Calculated properties

LiVO₂F₂ in P2₁/c was studied in r²SCAN, where its calculated direct band gap equals 2.70 eV.
Within HSE, Ta₃O₂ in Aem2 is found to have a calculated band gap in the presence of spin-orbit coupling of 0.00 eV.
Within r²SCAN, Ca2Co2GaC in Immm is found to have a Vzz(C) of -3.77 ×10²¹ V/m² and an asymmetry parameter of the electric field gradient at C of 0.05.
Within r²SCAN, La₂Rh₄SnSb₃ in P4̄m2 is found to have an average volume per atom of 22 Å^3/atom.
Ti₆Zn₅Al in Cmmm was studied in r²SCAN, where its ratio of absorption cross-section to particle volume for a small sphere suspended in water at wavelengths of 400 to 700 nm equals 16 μm²/μm³ and its ratio of absorption cross-section to particle volume for a small sphere suspended in water at wavelengths of 700 to 1350 nm equals 4.1 μm²/μm³.
Sc₂ZrInB in P4/mmm was studied in r²SCAN, where its unscreened Drude plasma energy equals 1.67 eV, its smallest eigenvalue of the unscreened plasma frequency tensor equals 1.33 eV, its first (lowest) plasmon energy equals 14.45 eV, its solar absorptance of an opaque sample equals 51 %, its daylight transmission at 10 nm thickness equals 24 % and its width of the hyperbolic frequency range equals 0.00 eV.
Mn2Rh3Pt4 in C2/m was studied in r²SCAN, where its Fermi-level DOS including spin-orbit effects equals 0.97 per eV per atom and its cohesive energy per atom with spin-orbit coupling (SOC) equals 5.10 eV atom⁻¹.
Sr₃Sn₄Bi in I4/mcm was studied in r²SCAN, where its optical dielectric constant (real part, 633 nm) equals -2.5 and its imaginary part of the relative permittivity at 633 nm equals 22.
Within r²SCAN, Pt₄ZnSi₃ in Pm is found to have an average Bader volume per Pt atom of 19.9 Å³, an average Bader volume per Zn atom of 11.0 Å³ and an average Bader volume per Si atom of 10.0 Å³.
PrRu4Sb12 in Im-3 was studied in r²SCAN, where its imaginary part of the interband dielectric function at 3 eV equals 24 and its imaginary part of the interband dielectric function at 5 eV equals 12.
Within r²SCAN, Ti₈MnGa₂ in Immm is found to have a formation energy from the elements of -0.2 eV atom⁻¹.
Within r²SCAN, OsSe2 in Pa-3 is found to have an imaginary part of the interband dielectric function at 0.5 eV of 0.85, an imaginary part of the interband dielectric function at 0.75 eV of 0.71, an imaginary part of the interband dielectric function at 1 eV of 0.76, an imaginary part of the interband dielectric function at 1.25 eV of 0.81, an imaginary part of the interband dielectric function at 1.5 eV of 1.5 and an imaginary part of the interband dielectric function at 2 eV of 7.6.